Simulation summary

When Nb$_{2}$AgCl$_{12}$ [P$\bar{1}$, no. 2] is calculated with r2SCAN+D3(BJ), the mass density is 3.159 g/cm³, the nearest-neighbor distance averaged over all atoms is 2.361 angstrom, the lattice parameter a is 6.223 angstrom, the b-axis lattice constant is 6.550 angstrom, the length of lattice vector c is 10.72 angstrom and the average bond length from Nb to its 6 closest atoms is 2.375 angstrom. We ran DFT-r2SCAN on Mg$_{8}$Ni$_{3}$Rh [C2/m, no. 12] and found that its density of states within about 0.4 eV of the Fermi energy is 0.424 states/eV per atom, its largest normal-mode wavenumber at the simulation cell's Brillouin-zone center is 325.7 1/cm and its mixing enthalpy with respect to I4/mmm Mg$_{2}$Rh and I4/mmm Mg$_{2}$Ni is -0.686 meV per atom. We ran GAM on BaRaSe$_{2}$ [Pmmm, no. 47] (superlattice with 3/3 periodicity) and found that its directional harmonic mean hole mass ⟨1/m$_{h}$*⟩⁻¹ is 0.524 m_0. We ran optB88-vdW on RuB [P-6m2] and found that its V/N is 10.2 Å^3/atom.